Computed values

crystal, symmetry, method, lowest optical phonon at the zone centre (negative if imaginary) [cm⁻¹]
Fe4Ni5, Immm, DFT-PBEsol, -59.51
In2Ga4Te5Se, "Cm, #8", PET-OMAD-S+D3(BJ) (machine-learned potential), 34.73
intermetallic Ba4Au3, "P-1, #2", PET-MAD-S 1.6 (machine-learned potential), 32.76
intermetallic VWFe2, "P4/mmm, #123", PET-OMat-S (machine-learned potential), 129.8
intermetallic Nb2Co3Sn, "P6_3/mmc, #194", DFT-PBEsol, 48.88
Li2CaAg2P2 (lithium calcium silver phosphide), "R-3m, #166", DFT-PBEsol, 72.36
BeCdSSe, P3m1, DFT-PBEsol, 72.63
intermetallic MgSc6Cu5, "Cmmm, #65", MACE-MPA-0 (machine-learned potential), 42.18
CdHg2SeTe2, "Cmc2_1, #36", Stillinger-Weber (force field), 44.59
ScZrP2, R-3m, DFT-PBEsol, 181.1
MgCd3S2Se2, R3m, DFT-PBEsol, 28.56
NaSnF2Cl, "P2_1/m, #11", DFT-PBEsol, 42.92
InAlTe3 (indium aluminum telluride), "R3m, #160", rVV10, -41.79
Co3AuSn2, P-3m1, MACE-MPA-0 (machine-learned potential), 89.46
TiNb2Si2, P4/mbm, DFT-PBEsol, 136.8
AuSnBi, F-43m, PET-OMAD-S (machine-learned potential), 83.33